Simulation summary

Ca2MgSb2 (space group Cmc2_1)
functional: r2SCAN+rVV10
elastic constant (C44): 20.5 GPa
elastic constant (C55): 33.3 GPa
elastic constant (C66): 36.5 GPa

C24H16Cl4Cu2FeN8 (space group P-1)
functional: r2SCAN+rVV10
elastic constant (C11): 27.5 GPa
elastic constant (C12): 18.1 GPa
elastic constant (C13): 12.7 GPa
elastic constant (C22): 41.1 GPa
elastic constant (C23): 13.5 GPa
elastic constant (C33): 31.8 GPa

C8H8N4S (space group P-1)
functional: r2SCAN+rVV10
elastic constant (C44): 3.2 GPa
elastic constant (C55): 14.5 GPa
elastic constant (C66): 5.6 GPa
elastic constant (C14): -1.5 GPa
elastic constant (C15): -3.3 GPa
elastic constant (C16): -2.8 GPa

FeRh6Ga (space group C2/m)
functional: DFT-r2SCAN
elastic constant (C11): 396 GPa
elastic constant (C12): 190 GPa
elastic constant (C13): 144 GPa
elastic constant (C22): 331 GPa
elastic constant (C23): 205 GPa
elastic constant (C33): 377 GPa

Nb3Mo2Fe (space group Cmmm)
functional: DFT-r2SCAN
elastic constant (C44): 48.3 GPa
elastic constant (C55): 49.7 GPa
elastic constant (C66): 108 GPa

F6RuTi (space group R-3)
functional: r2SCAN+U
elastic constant (C15): -11.2 GPa

Sc12Cu5In (space group Immm)
functional: DFT-r2SCAN
elastic constant (C44): 46.4 GPa
elastic constant (C55): 38.3 GPa
elastic constant (C66): 39.5 GPa

PbP7 (space group P21/c)
functional: DFT-r2SCAN
elastic constant (C46): 3.5 GPa

GaHo3O6 (space group Cmc2_1)
functional: DFT-r2SCAN
elastic constant (C44): 63.9 GPa
elastic constant (C55): 56.1 GPa
elastic constant (C66): 54.4 GPa

CuIrRh2 (space group P4/mmm)
functional: DFT-r2SCAN
elastic constant (C11): 485 GPa
elastic constant (C12): 137 GPa
elastic constant (C13): 196 GPa
elastic constant (C33): 326 GPa
elastic constant (C44): 168 GPa
elastic constant (C66): 133 GPa

nickel(II) hydroxide (space group P-3m1)
functional: r2SCAN+U+rVV10
elastic constant (C11): 189 GPa
elastic constant (C12): 76.4 GPa
elastic constant (C13): 30.3 GPa
elastic constant (C33): 80.8 GPa
elastic constant (C44): 38.8 GPa
elastic constant (C14): -6.0 GPa

BiHO6Se2 (space group Cc)
functional: r2SCAN+rVV10
elastic constant (C11): 89.5 GPa
elastic constant (C12): 7.7 GPa
elastic constant (C13): 26.5 GPa
elastic constant (C22): 44.7 GPa
elastic constant (C23): 6.3 GPa
elastic constant (C33): 49.3 GPa

Al3PdY (space group Pnma)
functional: DFT-r2SCAN
elastic constant (C11): 178 GPa
elastic constant (C12): 56.7 GPa
elastic constant (C13): 63.8 GPa
elastic constant (C22): 171 GPa
elastic constant (C23): 68.8 GPa
elastic constant (C33): 164 GPa

Sc4Mg3Bi (space group C2/m)
functional: DFT-r2SCAN
elastic constant (C11): 92.4 GPa
elastic constant (C12): 45.7 GPa
elastic constant (C13): 22.6 GPa
elastic constant (C22): 79.1 GPa
elastic constant (C23): 34.8 GPa
elastic constant (C33): 106 GPa

CoLa7Pt4 (space group Cm)
functional: DFT-r2SCAN
elastic constant (C44): 6.7 GPa
elastic constant (C55): 13.0 GPa
elastic constant (C66): 22.0 GPa
elastic constant (C15): 0.0 GPa
elastic constant (C25): 2.8 GPa
elastic constant (C35): 1.5 GPa

C15H10N4 (space group P-1)
functional: r2SCAN+rVV10
elastic constant (C45): -0.4 GPa
elastic constant (C46): 0.3 GPa
elastic constant (C56): 1.4 GPa